diamond cubic Si (space group Fd-3m), interstitial Cu, neutral, 1 unpaired electron | DFT-PBEsol (remark: sensitive to a small gap between the defect's levels) | on-site force constant of Cu (in any direction): 2.9 eV/Å²